DFT results

Experimentally, Hf2SnC (P63/mmc) has a density of 11.8 g/cm³. With r2SCAN meta-GGA, we obtain for Hf2SnC [R-3m] a density of 11.55 g/cc, a formation energy with respect to competing phases of 65 meV atom⁻¹, an E_coh of 6.67 eV/atom and an electronic density of states at the Fermi level N(E_F) of 0.44 per eV per atom.

Calculations on Li4Mg2ON2 [P-3m1] with r2SCAN meta-GGA yield a density of 2.27 g/cc, a formation energy with respect to competing phases of 40 meV atom⁻¹ and an E_coh of 3.60 eV/atom.

With r²SCAN+rVV10, we obtain for caesium orthovanadate (Cs3VO4) [I-43m] a density of 4.55 g/cc, a formation energy with respect to competing phases of 105 meV atom⁻¹ and an E_coh of 4.64 eV/atom.

Calculations on WMo3Te6Se2 [P-6m2] with r²SCAN+D4 yield a density of 7.88 g/cc and a formation energy with respect to competing phases of 27 meV atom⁻¹.

Calculations on CaGaBr [P-3m1] with r²SCAN+rVV10 yield a density of 3.83 g/cc, an E_coh of 3.64 eV/atom and an electronic density of states at the Fermi level N(E_F) of 0.156 per eV per atom.

Calculations on YAgS2 [I41md] with r2SCAN meta-GGA yield a density of 4.92 g/cc, a formation energy with respect to competing phases of 21 meV atom⁻¹ and an E_coh of 4.77 eV/atom.

Calculations on ThPdAl [P-62m] with r2SCAN meta-GGA yield a density of 9.46 g/cc, a formation energy with respect to competing phases of -60 meV atom⁻¹, an E_coh of 5.37 eV/atom and an electronic density of states at the Fermi level N(E_F) of 0.45 per eV per atom.

With r2SCAN meta-GGA, we obtain for yavapaiite-type BaGe(PO4)2 [C2/m] a density of 4.24 g/cc and an E_coh of 5.51 eV/atom.

With r2SCAN meta-GGA, we obtain for clinopyroxene CaZnGe2O6 [C2/c] a density of 4.82 g/cc, a formation energy with respect to competing phases of 10 meV atom⁻¹ and an E_coh of 4.99 eV/atom.

Calculations on U2Zr3Sn4 [P63/mcm] with r2SCAN meta-GGA yield a density of 9.59 g/cc, a formation energy with respect to competing phases of 25 meV atom⁻¹, an E_coh of 5.01 eV/atom and an electronic density of states at the Fermi level N(E_F) of 0.87 per eV per atom.

Measurements on KH (Fm-3m) find a density of 1470 kg/m³, or 1.47 g/cm³ (298 K). Calculations on B1 potassium hydride with r2SCAN meta-GGA yield a density of 1.47 g/cc.

With rev-vdW-DF2, we obtain for Pb2BiO2 [P21/m] a density of 8.66 g/cc and a formation energy with respect to competing phases of 31 meV atom⁻¹.